First-principles data

compound  symmetry  system  theory  remark  specific surface energy [J/m2]
L10 NiFe  P4/mmm  (110) surface, 5.2 Å film  DFT (PBEsol)  -  2.8
trirutile-type magnesium tantalate(001) surface  -  13.8-Å-thick slab  PET-MAD-S 1.6 (machine-learned potential)  -  2.3
BaSnO2  P21/c  (010) surface, 5.5 Å film  SevenNet-l3i5 (machine-learned potential)  -  0.1
tetragonal silicon disulfide(110) surface  I4̄2d, #122  12.0-Å-thick slab  PBEsol+D3(BJ)  doubtful: it includes the strain energy of another functional's geometry  0.8
RuPdZnPb(110) surface  P4mm, #99  11.4-Å-thick slab  PW91  doubtful: it includes the strain energy of another functional's geometry  0.7
antimony arsenide(112̄0) surface  R3m, #160  18.3-Å-thick slab  r2SCAN meta-GGA  -  0.6
Cs₂RbI₃(110) surface  I4/mmm, #139  11.3-Å-thick slab  DFT (PBEsol)  -  0.1
ordered InP₀.₆Sb₀.₄(100) surface  I4̄m2, #119  6.5-Å-thick slab  r2SCAN meta-GGA  doubtful: it includes the strain energy of another functional's geometry  0.6